DFT results

Within optB88-vdW//r2SCAN+rVV10, the reaction C8H17S* → C8H16 + SH* at a full inhibitor layer of 1-octanethiol (bound by OctSH → C8H17S* + ½ H2; 6.1 per nm²) on W(110) (clean surface) (1.48 nm² cell) (remark: r2SCAN+rVV10 missed its lab check on layers' densities and losses; a higher saddle may lie on the way; the saddle may be that of another motion) is found to have a ΔE‡ of 2.18 eV.
The reaction C2H5S* → C2H4 + SH* at a full inhibitor layer of diethyl sulfide (bound by Et2S → C2H5S* + C2H5*; 2.5 per nm²) on Ru(0001) (clean surface) (1.57 nm² cell) was studied in optB88-vdW//r2SCAN+rVV10 (remark: r2SCAN+rVV10 missed its lab check on layers' densities and losses; the reference surface relaxed to a lower form), where its ΔE‡ equals 1.39 eV, its reaction energy to the adsorbed products equals 1.15 eV, its reaction energy with products at infinite separation equals 1.49 eV and its reaction energy for desorption of the gaseous product equals 0.34 eV.
Within r2SCAN+rVV10, the reaction Hf(MeCp)2Me2 → Hf(MeCp)Me2* + MeCp* (Hf(MeCp)2Me2 = dimethylbis(methylcyclopentadienyl)hafnium) on Mo(110) (clean surface) (1.12 nm² cell) (remark: this method missed its lab check on barriers; a higher saddle may lie on the way; crowded by its periodic images; the adsorbed molecule has a nearly broken bond; the saddle covers only part of the step; the saddle may be that of another motion) is found to have a reaction barrier from the adsorbed state of 0.07 eV.
Within r2SCAN+rVV10, the reaction Mo(PhEt)2 → C16H19Mo* + H* (by C-H scission; Mo(PhEt)2 = bis(ethylbenzene)molybdenum) on bare Cu(111) (1.48 nm² cell) (remark: this method missed its lab check on barriers; crowded by its periodic images; the adsorbed molecule is an ion; the path was followed in a higher electronic state; the saddle may be that of another motion) is found to have a reaction barrier from the adsorbed state of 1.61 eV.
Within optB88-vdW//r2SCAN+rVV10, the reaction MoO2(acac)* + H2 → MoHO(OH)(acac)* on amorphous Si3N4 with 4.3 NH2 and 4.3 NH per nm², carrying the product of N-H* + MoO2(acac)2 → N-MoO2(acac)* + Hacac (2.33 nm² cell) (remark: not checked against measurements; its edge-sharing tetrahedra may be unusually reactive; one patch of a glass that a learned potential made; the precursor's own reaction is doubtful; the reference surface relaxed to a lower form; the slab has a lower form) is found to have a reaction barrier from the adsorbed state of 1.53 eV, a ΔETS (vs. separated reactants) of 1.45 eV and an adsorbed-product state energy with respect to the isolated reactants of 0.54 eV.
Within optB88-vdW//r2SCAN+rVV10, the reaction F* + HfCl4 → Cl* + HfFCl3 on a-HfO2 with 6.7 F/nm² (1.19 nm² cell) (remark: r2SCAN+rVV10 missed its lab check on barriers; includes a rearrangement of the surface; one patch of a glass that a learned potential made; the saddle may be that of another motion; the slab has a lower form) is found to have a reaction barrier from the adsorbed state of 0.60 eV.
The reaction Mo(C6H6)2 → Mo(C6H6)* + C6H6* on bare cubic TaN(100), distorted (1.54 nm² cell) was studied in rev-vdW-DF2//r2SCAN+rVV10 (remark: r2SCAN+rVV10 missed its lab check on barriers; a lower, reacted state exists; a structure isn't fully relaxed; from a constrained structure, not a true saddle; its electronic state is in doubt; the ideal slab's distortion is peculiar to this cell), where its reaction barrier from the adsorbed state equals -0.05 eV.
Within r2SCAN+rVV10, the reaction Ru(CO)3(chd·H)* + H2 → RuH(CO)3(chd·H)* + H* (with that H on an atom that held the fragment) on amorphous TiO2 with 4.1 OH per nm², carrying the product of O-H* + Ru(chd)(CO)3 → O-Ru(CO)3(chd·H)* (1.46 nm² cell) (remark: not checked against measurements; one patch of a glass that a learned potential made; the saddle may be that of another motion) is found to have a reaction barrier from the adsorbed state of 1.24 eV and a ΔETS (vs. separated reactants) of 1.10 eV.
Within HSE06-D3(BJ)//r2SCAN+rVV10, the reaction Ge2H6 → GeH2(GeH3)* + H* (opening one of the surface's Si-Si bonds) on (110)-oriented silicon terminated with one hydrogen per topmost surface atom (1.25 nm² cell) (remark: r2SCAN+rVV10 missed its lab check on barriers; a higher saddle may lie on the way; other bonds change too) is found to have a reaction barrier from the adsorbed state of 2.29 eV and a ΔETS (vs. separated reactants) of 1.92 eV.
The reaction [C5H9O2]* + Mo(CO)6 → [C5H9O2]Mo(CO)5* + CO at a full inhibitor layer of pivalic acid (bound by tBuCOOH → C5H9O2* + ½ H2; 3.9 per nm²) on clean TiN(100) surface (1.78 nm² cell) was studied in rev-vdW-DF2//r2SCAN+rVV10 (remark: not checked against measurements; from a constrained structure, not a true saddle; its electronic state is in doubt; the reference layer relaxed to a lower form), where its reaction barrier from the adsorbed state equals 5.80 eV.
Within r2SCAN+rVV10, the reaction C7H18NO3Si* + H* → C7H19NO3Si at a full inhibitor layer of (3-aminopropyl)triethoxysilane (bound by APTES + H* → SiC7H18NO2* + C2H6O; 0.9 per nm²) on amorphous Al2O3 with 7.2 OH per nm² (1.11 nm² cell) (remark: this method missed its lab check on layers' densities and losses; one patch of a glass that a learned potential made; the slab has a lower form) is found to have a ΔE‡ of 0.80 eV, a highest barrier measured from an on-path minimum of 0.90 eV, a reaction energy to the adsorbed products of 0.70 eV, a reaction energy with products at infinite separation of 2.69 eV and a reaction energy for desorption of the gaseous product of 1.99 eV.
Within ωB97M-V//r2SCAN+rVV10, the reaction Ge-H* + HfCp(NMe2)3 → Ge-Hf(C5H5)(NMe2)2* + HNMe2 (HfCp(NMe2)3 = (cyclopentadienyl)tris(dimethylamido)hafnium) on Si0.5Ge0.5(100)(2×1) at 1 ML H coverage (one H on each dimer atom) (1.22 nm² cell) (remark: r2SCAN+rVV10 missed its lab check on barriers; one random arrangement of the alloy) is found to have a reaction barrier from the adsorbed state of 0.48 eV and a ΔETS (vs. separated reactants) of -0.33 eV.
Within r2SCAN+rVV10, the reaction C4H7O2* + H2 → nPrCOOH + H* at a full inhibitor layer of butanoic acid (bound by nPrCOOH + OH* → C4H7O2* + H2O; 3.4 per nm²) on amorphous SiO2 with 4.1 OH per nm² (1.45 nm² cell) (remark: this method missed its lab check on layers' densities and losses; a lower path may exist; one patch of a glass that a learned potential made; the saddle covers only part of the step; the slab has a lower form) is found to have a reaction barrier from the adsorbed state of 1.48 eV and a ΔETS (vs. separated reactants) of 1.39 eV.
The reaction MoF6 → MoF5* + F* on hydroxylated h-La2O3(0001) with 10.0 OH nm⁻² (1.20 nm² cell) was studied in rev-vdW-DF2//r2SCAN+rVV10 (remark: r2SCAN+rVV10 missed its lab check on barriers; includes a surface proton's move; other bonds change too; the slab has a lower form; the surface has many forms, and lower ones may exist), where its reaction barrier from the adsorbed state equals 0.78 eV.
The reaction Ru(cymene)(chd·H)* + H2 → RuH(cymene)(chd·H)* + H* (with that H on an atom that held the fragment) on O-Ru(cymene)(chd·H)*-decorated amorphous Ta2O5 (4.7 OH per nm²), made by O-H* + Ru(cymene)(chd) → O-Ru(cymene)(chd·H)* (1.27 nm² cell) was studied in r2SCAN+rVV10 (remark: not checked against measurements; a lower path may exist; one patch of a glass that a learned potential made; the slab has a lower form), where its reaction barrier from the adsorbed state equals 1.07 eV and its ΔETS (vs. separated reactants) equals 0.93 eV.
Within r2SCAN+rVV10, the reaction C4H7O* + H2O → butanal + OH* at a full inhibitor layer of butanal (bound by butanal → C4H7O* + H*; 3.8 per nm²) on clean C54-TiSi2(001) (1.57 nm² cell) (remark: this method missed its lab check on layers' densities and losses; the saddle covers only part of the step; the slab has a lower form) is found to have a reaction barrier from the adsorbed state of 0.16 eV and a ΔETS (vs. separated reactants) of -0.36 eV.